P substituting for Se (next to 1 Hf and 2 Ta) in TiHf2TaSe8 in C2/m (1 in 24) was studied in HSE06+D3(BJ) (remark: doubtful: it includes the strain energy of another functional's geometry), where its substitution energy equals 1.03 eV.
Within HSE06, the (100) surface of ZrIn3 in I4/mmm (4.2 Å film) is found to have a work function of 3.88 eV.
Within r2SCAN, the (100) surface of ordered AlP₀.₄Sb₀.₆ in Imm2 (slab thickness = 6.2 Å) is found to have a surface energy of 0.76 J/m2.
Within r2SCAN-L, a two-dimensional crystal of iron rhodium selenide (FeRhSe₂) in P-4m2 (1 layer thick) is found to have a work function of 4.05 eV.